Computed values

compound, space group, theory, result
Zn3Al4, P6/mmm, r²SCAN, nearest-neighbour spacing d(Zn–Zn) 2.47 angstrom; nearest-neighbour spacing d(Al–Al) 2.52 angstrom
Ba4CoI2O12, R-3m, r²SCAN, first-neighbor distance r(I–O) 1.86 angstrom; first-neighbor distance r(Co–O) 2.13 angstrom; first-neighbor distance r(Ba–O) 2.77 angstrom